DFT results

- polar Pca2₁ phase of Hf₀.₅Zr₀.₅O₂ with 3.12 cat.% Ca and compensating vacancies on 1.56% of O sites, (001) film, biaxial strain ε = -3%, one quasi-random cation arrangement in a Zr₁₆Hf₁₅CaO₆₃ cell: PBEsol (remark: not checked against measurements) a lattice parameter 5.088 Å, unit-cell edge b 4.888 Å, c-axis length 5.187 Å
- initially bare Cu(110), after adsorbing 8.4 F per nm², reaction HF(g) → F(surface) + 1/2 H2(g), 0.72 nm² cell: rev-vdW-DF2//r2SCAN+rVV10 (remark: r2SCAN+rVV10 missed its lab check) ΔEr averaged over coverage from 0 to this value -0.20 eV
- bare Ru(0001), Hf atom (bonded to 4 N, and to 2 Ru of the surface) of intact adsorbed Hf(NEtMe)4, coverage 0.63 per nm²: RPBE ΔSCF on r2SCAN+rVV10 geometries (remark: not checked against measurements; less sure for a transition metal in a compound) core-level Hf 4f7/2 binding-energy shift (relative to Hf bonded to 4 N in gaseous Hf(NEtMe)4, after adding the adsorbate-free surface's work function) 0.03 eV
- wurtzite-structure AlN, (0001) film, εxx = εyy = -3%: HSE06 on r2SCAN+rVV10 geometries (remark: this method missed its lab check) calculated electronic band gap 6.1 eV
- the reaction Al(N(CH3)2)2* + CuI* → Al(N(CH3)2)2I* + Cu* on Al-terminated θ-CuAl2(001): harmonic transition-state theory on optB88-vdW//rev-vdW-DF2 (remark: the same calculation in rev-vdW-DF2 missed its lab check on barriers) log10(kf/s⁻¹) at 200 °C, per site at unit coverages 6.3, log10(kf/s⁻¹) at 300 °C, per site at unit coverages 7.2, log10(kf/s⁻¹) at 400 °C, per site at unit coverages 7.9
- zinc blende GeSi, interstitial zinc (Znᵢ), modeled as ordered, uncharged defect: r²SCAN Zn–Si interatomic distance (4 closest Si neighbours) 2.47 Å, radial force constant kr between Zn and each of its 4 nearest Si neighbours 3.8 eV/Å², Zn–Ge interatomic distance (6 closest Ge neighbours) 2.83 Å, radial force constant kr between Zn and each of its 6 nearest Ge neighbours 1.6 eV/Å²
- β-Si₃N₄, interstitial gold (Auᵢ), charge -2, spin 1/2, about Cs symmetry, nucleus: Si with 4 N at 1.69 to 1.75 Å, 3.17 Å from the atom with the most spin, mean of 2 alike: HSE06 (remark: this charge is never the stable one; the isotropic part lacks core polarization) ²⁹Si A-tensor principal component of least magnitude -52.5 MHz, ²⁹Si principal hyperfine coupling constant (intermediate in magnitude) -52.7 MHz, ²⁹Si principal hyperfine coupling constant of largest magnitude -61.3 MHz
- a-Ga-Zn-O (cation ratio Ga:Zn = 1:2), Zn atom (bonded to 4 O and 1 H; to 4 O without the defect; 1.79 Å from the defect) at interstitial H (charge -1; as H on metal; nearest metals Zn at 1.6 Å, Zn at 1.8 Å, Ga at 2.8 Å, Ga at 2.9 Å and Ga at 3.1 Å): r²SCAN (remark: not checked against measurements; a learned potential made the glass; usually not the lowest form at this charge; without the cell's charged background, about 0.2 eV higher per unit of positive charge; with the core hole its sign may differ) initial-state chemical shift of the Zn 1s binding energy from its mean in the defect-free film 0.04 eV, Zn 1s binding energy shift without final-state effects, relative to the same atom in the absence of the defect -0.14 eV